Pd₄CuAuSn₄ in C2/m | r²SCAN+SOC (remark: doubtful: it includes the strain energy of another functional's geometry) | energy of mixing from Pd2AuSn2 and Pd2CuSn2 in the P-3m1 structure 3.483 meV/atom